2H-WTe₂ by rev-vdW-DF2 → shear modulus (Hill average) 33.17 GPa, Young's modulus (Hill average) 78.11 GPa, elastic constant C11 133.9 GPa, elastic constant C12 25.85 GPa, elastic constant C13 11.67 GPa; vs lab value: WTe2 (Pmn21): Young's modulus 149.1 GPa (monolayer)
cubic K2TeCl6 [Fm-3m], at 2 GPa by r2SCAN meta-GGA → mean electron effective mass 0.48 m_e
AlBN2 [P3m1] by BLYP → calculated band gap 4.51 eV
Zn₂PCl [P-6m2] by SevenNet-l3i5 (machine-learned potential) → lowest optical phonon at the zone centre (negative if imaginary) -197.4 cm⁻¹
GaInSeTe [P-6m2] by PBE+D3(BJ) → formation energy -0.39 eV/atom
MoWS₄ [P-6m2], -1.2% isotropic strain within the (0001) plane by PBEsol+SOC → hole mass (harmonic mean over directions) 0.727 m_e
CoCuAl2 [P4mm] by MACE-MPA-0 (machine-learned potential) (remark: without LO-TO splitting) → highest zone-center phonon frequency 319 cm-1
Sc2InN3 [Immm], -3.6% uniaxial strain along [100] by DFT (PBE) → mean electron effective mass 0.40 m_e
B₂NP [P-6m2], pressure: 4 GPa by HSE06 hybrid DFT → calculated smallest direct gap 0.724 eV
NbTaP₂ [Cm] by DFT (PBEsol) → density of states within about 0.4 eV of the Fermi level 0.235 states/eV per atom, energy relative to the Pmm2 order 0.108 meV/atom
ZnSe [P6₃mc], lattice parameters set to ZnS values by Stillinger-Weber (force field) → bulk modulus 240 GPa; vs lab value: unstrained ZnSe (F-43m): bulk modulus 59 GPa (polycrystal, 298 K)
face-centered cubic W by DFT (PBE) → lattice constant a 4.040 Å, density 18.52 g/cm³, mean distance to the nearest neighbour 2.857 Å; vs lab value: W (cubic, Im-3m): density 19.3 g/cm³; W (γ (fcc, A1), Fm-3m): a = 4.13 Å (film, 298 K)
MoWN2 [Pmm2] by DFT-LDA → density of states within about 0.2 eV of the Fermi level 0.500 states/eV per atom, mean Fermi velocity 5.514 10⁵ m/s
NiCo₃Fe₄ [P4/mmm], [110] axis strained uniaxially by +1.5% by SCAN → density of states within about 0.2 eV of the Fermi level 0.784 states/eV per atom, spin polarisation near the Fermi level -65.64 %, largest spin moment on one atom 3.050 μB
AlGa₄N₅ [I-4m2], -0.75% isotropic strain within the (100) plane by DFT (PBE) → volume 11.4 Å³/atom
MoSnS₄ [P-6m2], +4.5% axial strain along [0001] at fixed cross-section by DFT-LDA → lowest optical phonon at the zone centre (negative if imaginary) -32.09 cm⁻¹